Computed values

[DFT (r2SCAN)] TiPt4Zn3 (space group Pmma, orthorhombic): ε1 at 633 nm = 0.76, imaginary part of the dielectric constant at a wavelength of 633 nm = 21
[r²SCAN+U+rVV10] Ra2CuCl6 (space group P21/c, monoclinic): EFG tensor eigenvalue Vzz for Ra = 8.82 ×10²¹ V/m², asymmetry parameter η of the Ra EFG tensor = 0.95, EFG tensor eigenvalue Vzz for Cu = -15.4 ×10²¹ V/m², asymmetry parameter η of the Cu EFG tensor = 0.09, size of the Cu NMR quadrupolar coupling CQ = 81.9 MHz, highest Cu NQR frequency = 41.0 MHz
[DFT (r2SCAN)] YPd2Sn (space group P63/mmc, hexagonal): Im ε_inter at ħω = 0.5 eV = 36, Im ε_inter at ħω = 0.75 eV = 36, Im ε_inter at ħω = 1 eV = 19, Im ε_inter at ħω = 1.25 eV = 15, Im ε_inter at ħω = 1.5 eV = 12, Im ε_inter at ħω = 2 eV = 4.5
[DFT (r2SCAN)] LaRhPdSnAs (space group P4/nmm): mean atomic volume = 21 Å^3/atom
[r²SCAN+rVV10] Rb2PuI4Cl2 (space group P-1, triclinic): hull distance = 45 meV/atom, energy of cohesion = 3.23 eV per atom, density ρ = 4.72 g cm⁻³, heat of formation with spin-orbit effects included = -1.702 eV per atom
[r²SCAN+U] K2PbNiF6 (space group Pmmn): EFG tensor eigenvalue Vzz for Ni = 0.07 ×10²¹ V/m², asymmetry parameter η of the Ni EFG tensor = 0.65, size of the Ni NMR quadrupolar coupling CQ = 0.273 MHz, highest Ni NQR frequency = 0.146 MHz
[r²SCAN+rVV10] LaSe2S (space group Cmcm, orthorhombic): ħω_p = 6.69 eV, Fermi velocity vF (rms) = 15.9 ×10⁵ m/s, product of resistivity and mean free path = 17.5 ×10⁻¹⁶ Ω m², lowest Drude plasma frequency = 0.25 eV, maximum plasma frequency = 8.23 eV, ρλ product along the best axis = 11.6 ×10⁻¹⁶ Ω m²
[DFT (r2SCAN)] BaCa2Ag2Sn2 (space group R-3m, rhombohedral): average QTAIM atomic volume of Ba = 30.8 Å^3, average QTAIM atomic volume of Ca = 16.2 Å^3, average QTAIM atomic volume of Ag = 30.8 Å^3, average QTAIM atomic volume of Sn = 42.7 Å^3
[DFT (r2SCAN)] PKU-5 (Al4B6O15): bulk modulus = 113 GPa
[r²SCAN+U+rVV10] Fe2GaCl8 (space group Cm, monoclinic) (remark: Some of its fitted couplings may be false, so none of these values can be relied on): Weiss temperature θW = 8.5 K
[DFT (r2SCAN)] Ho3Ag3Ga8 (space group Immm, orthorhombic): mean imaginary part of the interband dielectric function from 800 to 2500 nm = 39
[r²SCAN+U] Cu17Mg7O24 (space group Pmm2, orthorhombic): computed E_gap = 1.3 eV
[hybrid DFT (HSE06)] LiCrF4 (space group P21/c, monoclinic): computed E_gap = 5.2 eV
[DFT (r2SCAN)] AgPSe (space group Pnma, orthorhombic): bulk modulus = 53 GPa
[DFT (r2SCAN)] TiIr7 (space group Fm-3m): C11 = 572 GPa, C12 = 236 GPa, C44 = 274 GPa
[DFT (r2SCAN)] Gd3AlO (space group Pm-3m, cubic): Im ε_inter at ħω = 0.5 eV = 36, Im ε_inter at ħω = 0.75 eV = 36, Im ε_inter at ħω = 1 eV = 26, Im ε_inter at ħω = 1.25 eV = 26, Im ε_inter at ħω = 1.5 eV = 28, Im ε_inter at ħω = 2 eV = 20